First-principles data

FeCoB2 (space group Amm2, #38) was studied in SevenNet-0 (machine-learned potential), where its bulk modulus equals 276 GPa.
Within PET-OMAD-S (machine-learned potential), TaNb2N3 (space group Cm, #8) ((001) plane strained biaxially by -2.4%) is found to have a volume of 10.3 Å³ per atom.
Within AM05, ordered ZnTe0.25S0.25Se0.5 (space group Pm, #6) is found to have a volume of 23.1 Å³ per atom.
Within DFT-r2SCAN, PbZrO3 (lead zirconate) (space group P4mm, #99) ((100) plane strained biaxially by +2.4%) is found to have a mean electron effective mass of 0.35 electron masses.